DFT results

r²SCAN gives ordered Na0.5Li0.5NbSe3 (R32) (remark: doubtful) a density of states N(E) averaged over approximately EF ± 0.2 eV of 0.151 states/eV per atom.